Calculated properties

crystal, space group, functional, r2SCAN resistivity of a square wire of width 8 nm at 300 K [uOhm cm]
Ni5Be4Si2, "P-3m1, #164", r²SCAN, 22.1
Ti4PdB6, P-6m2, r²SCAN, 60.2
Na3LaTa4O12, "Im-3, #204", r²SCAN, 42.6
Hf3Be4C5, R-3m, r²SCAN, 38.3
Rh6Sn5Bi, "P31m, #157", r²SCAN, 13.6
CaAu2, "Imma, #74", r²SCAN, 21.9
TiV3B4, "Pmm2, #25", r²SCAN, 26.1
ScHfN2, "P4/mmm, #123", r²SCAN, 19.0